Calculated properties

At the r2SCAN+rVV10 with HSE06 band edges level, an orthorhombic ScAlN<sub>2</sub>(110) [wurtzite (10-10)]/orthorhombic In<sub>4</sub>Se<sub>3</sub>(010) junction shows a valence offset (film less substrate) of -1.60 eV and a conduction offset (film less substrate) of 1.99 eV.
At the r2SCAN+rVV10 with HSE06 band edges level, an orthorhombic BeSiN<sub>2</sub>(010)/cubic BP(110) junction shows a valence offset (film less substrate) of -2.56 eV and a conduction offset (film less substrate) of 1.99 eV.
According to r2SCAN+rVV10 with HSE06 band edges, a trigonal CaMg<sub>2</sub>Sb<sub>2</sub>(0001)/rock-salt TmN(100) junction (remark: 4f levels left out) has a valence offset (film less substrate) of 0.785 eV and a conduction offset (film less substrate) of 1.02 eV.
At the r2SCAN+rVV10 with HSE06 band edges level, a monoclinic CuNbO<sub>3</sub>(021)/trigonal PtS<sub>2</sub>(0001) junction shows a valence offset (film less substrate) of -0.447 eV and a conduction offset (film less substrate) of 0.594 eV.
At the r2SCAN+rVV10 with HSE06 band edges level, Fm-3m Co2FeAl(110) on P63/m Si3N4(10-10) (remark: this method failed a lab check: a barrier's change between two metals on one substrate) shows an electron barrier of 3.79 eV and a hole barrier of 2.00 eV.
According to r2SCAN+rVV10, Fd-3m MgAl2O4(111) on R-3m AgScO2(0001) has a work of separation of 3.37 J/m², a shortest distance across of 1.79 Å and an interface dipole of -0.0432 eV.
At the r²SCAN level, the (331) surface of Ga<sub>3</sub>Zr<sub>2</sub> (space group Fdd2) shows a surface energy of 1.72 J/m².
According to HSE06 + spin-orbit coupling, an AlGaN (25% Al)/AlGaN (37.5% Al) heterostructure (substrate: ZnO(10−10)) has an electron barrier from the first layer into the second of 0.123 eV, a calculated first layer's gap of 3.43 eV and a calculated second layer's gap of 3.63 eV.
At the r2SCAN+rVV10 with HSE06 band edges level, a rhombohedral NaInSe<sub>2</sub>(10-14)/tetragonal AlGaAs<sub>2</sub>(100) [zincblende (110)] junction shows a valence offset (film less substrate) of -1.47 eV and a conduction offset (film less substrate) of -1.43 eV.
At the r2SCAN+rVV10 with HSE06 band edges level, a cubic GaP(110)/tetragonal SnO<sub>2</sub>(110) junction shows a valence offset (film less substrate) of 2.48 eV and a conduction offset (film less substrate) of 1.84 eV.
According to r2SCAN+rVV10, P42/mnm GeO2(110) on P42/mnm TiO2(100), fit 4 has a work of separation of 0.478 J/m², a shortest distance across of 2.28 Å and an interface dipole of -0.777 eV.
According to r2SCAN+rVV10, a hexagonal Mg(0001)/orthorhombic Ti<sub>3</sub>B<sub>4</sub>(001) stack, lattice match 2 has a work of separation of 1.86 J/m², a shortest distance across of 2.84 Å and a contact potential of -0.0156 eV.